Calculated properties

- F6HfMg in Fm-3m: r2SCAN magnetic moment 0.00 μ_B/atom
- HfIr4Sn4Ta3 in P-43m: Meep, on r²SCAN dense-line contrast of the mask 91.9 %, mask-induced best-focus difference between two pitches 7.5 nm
- Hf2InIr4Sn in P4/mmm: r2SCAN ΔH_f -0.65 eV/atom
- AsCuPYZn in P3m1, temperature: 900, bands: hse06, carriers: electrons, doping: 19: AMSET without the carriers' screening of phonons (r²SCAN's bands fitted to HSE06's, with spin-orbit coupling) thermoelectric power from AMSET for 10¹⁹ electrons/cm³ at 900 K -133 uV/K, n-type PF_max at 900 K calculated with AMSET 64.8 μW/(cm K²), maximum n-type power factor along the best axis at 900 K (AMSET) 95.3 μW/(cm K²), best-to-worst-axis S²σ ratio at 900 K from AMSET, at the electron concentration that maximizes the best-axis S²σ 11.5, peak n-type ZT at 900 K with an assumed lattice thermal conductivity 1.61